| Formula | Space group | Theory | Net magnetic moment [μB/atom] |
|---|---|---|---|
| Cu3PSe3S | Pmn21 | r2SCAN+rVV10 | 0.00 |